Simulation summary

Task: estimate the DFT (PBEsol) result for MgNiAsCl [P-6m2, no. 187].
Answer: DOS within ~0.2 eV of EF 1.016 states/eV per atom, avg. Fermi velocity vF 2.292 10⁵ m/s and near-EF spin polarization -11.67 %

Q: What does DFT (PBEsol) give for Tl2NiPbTe4 [I-42m, no. 121]?
A: The DOS within ~0.2 eV of EF is 0.681 states/eV per atom.

Q: What does DFT-LDA give for TiVMnFe [P4mm] (at 5 GPa) (remark: doubtful: the average over energy may be far from the value at the Fermi level itself, and can even change the other way)?
A: The DOS within ~0.2 eV of EF is 0.304 states/eV per atom.

Task: estimate the DFT (r2SCAN) result for Ta2NbC3 [P-6, no. 174] (constrained to the Ta2NbN3 lattice).
Answer: DOS within ~0.2 eV of EF 0.634 states/eV per atom